Calculations on the gas-phase dissociative electron attachment e⁻ + TeMe(NiPr2) → TeMe⁻ + NiPr2 with PBE0-D3(BJ)//ωB97X-D3(BJ) (remark: not checked against measurements) yield an Eth (thermochemical, 0 K) of 0.03 eV. With r²SCAN, we obtain for a Zn atom (neighbours O at 1.85, 1.86 and 2.01 Å; nearest metal Zn at 2.86 Å; 2.15 Å from the defect) at an O vacancy (charge +2; the missing O was bonded to 1 In and 3 Zn; nearest metals Zn at 1.8 Å, Zn at 2.0 Å, Zn at 2.2 Å, In at 2.4 Å and Ga at 3.5 Å) in a-In–Ga–Zn–O with cation ratio In:Ga:Zn = 1:1:4 (remark: such values missed their lab check; a learned potential made the glass; the sign means little, as η is near 1) a zinc-67 quadrupolar coupling C_Q of 44.4 MHz and an asymmetry parameter of the nuclear quadrupole interaction of 0.92. With G0W0@r2SCAN + r2SCAN relaxation energies, we obtain for an I dopant on an As site (IAs) in CuAu-ordered Ga0.5Al0.5As (P-4m2) (atomically ordered alloy) (remark: not converged with the cell's size; not checked against measurements) a (0/+2) defect level above the top of the valence band of 1.49 eV. Calculations on polar orthorhombic (Pca21) Hf0.5Zr0.5O2 with Ba on 3.12% of the cation sites and compensating vacancies on 1.56% of the O sites ((001) layer under equibiaxial strain of -1%, one Zr16Hf15BaO63 special quasi-random cell, domain-wall-free polarization reversal through the tetragonal phase) with PBEsol (remark: the same calculation in r2SCAN+rVV10 missed its lab check; real films switch at far lower fields) yield an intrinsic coercive field from max. dE/dP along the path, forward switching of 12.3 MV/cm and an Ec,int from the path's maximum slope, backward direction of 4.7 MV/cm.